| Crystal | Space group | System | Method | Remark | ¹¹⁵In nuclear quadrupole coupling constant [MHz] |
|---|---|---|---|---|---|
| bixbyite indium oxide | Ia-3 | silicon–nitrogen defect pair (Si_In–N_O), charge +3, spin 1/2, on the In site with 6 O at a mean 2.19 Å, about C1 symmetry, nucleus: In with 5 O at 2.09 to 2.31 Å, 3.56 Å from the atom with the most spin | PBEsol on HSE06 geometries | the sign means little, as η is near 1 | 207 |
| monoclinic IGZO (InGaZnO4) | P2/m | chromium on the gallium site, Ga and Zn ordered in rows, charge +2, spin 1/2, about Cs symmetry, nucleus: In with 6 O at 2.13 to 2.27 Å, 3.61 Å from the atom with the most spin, mean of 2 alike | r2SCAN on HSE06 geometries | the sign means little, as η is near 1 | 150 |